Calculated properties

[DFT-PBEsol] C diffusion along the coincidence interface of Mo(110) with Si-terminated 3C-SiC(111), matched at 6:5 surface cells, rotated by 19.5°, SiC strained by 2.3% and 0.2% (remark: the same calculation in r2SCAN missed its lab check; an idealized interface): interstitial C migration energy along [1̄11] = 1.22 eV, interstitial C migration energy along [11̄2] = 1.87 eV